Simulation summary

We ran HSE06 hybrid DFT on a MnFeCoPd(110) slab in No. 99 (film thickness 3.8 Å) (remark: doubtful: it includes the strain energy of another functional's geometry) and found that its γ_surf is 1.34 J m⁻².

When a Ca6AgGa5(010) slab in No. 65 (film thickness 15.3 Å) is calculated with MACE-MPA-0 (machine-learned potential) (remark: doubtful: the cells may differ in a second way, such as a distortion that only some of them made, so their differences needn't come from the stated change), the γ_surf is 0.61 J m⁻².

We ran HSE06 hybrid DFT on a (110) slab of CoB (cobalt monoboride) in No. 141 (film thickness 6.2 Å) (remark: doubtful: it includes the strain energy of another functional's geometry) and found that its γ_surf is 2.55 J m⁻².

When an Au4Cu(101) slab in No. 139 (film thickness 8.5 Å) is calculated with HSE06 hybrid DFT (remark: doubtful: it includes the strain energy of another functional's geometry), the γ_surf is 1.11 J m⁻². When Cu0.2Au0.8 (alloy) is measured, the mean surface energy is 1.14 J/m² (1123 K).

We ran r²SCAN+rVV10 on a Na2PtSe2(100) slab in No. 36 (film thickness 7.4 Å) and found that its γ_surf is 0.88 J m⁻².

When a BaCuSbSe3(010) slab in No. 11 (film thickness 8.2 Å) is calculated with DFT (PBEsol), the γ_surf is 0.40 J m⁻².

We ran rev-vdW-DF2 on a NbRu3Ge2(110) slab in No. 123 (film thickness 6.3 Å) (remark: doubtful: it includes the strain energy of another functional's geometry) and found that its γ_surf is 1.68 J m⁻².

When a ReCr2O6(100) slab in No. 136 (film thickness 9.0 Å) is calculated with PBEsol+U (remark: doubtful: it includes the strain energy of another functional's geometry), the γ_surf is 1.73 J m⁻².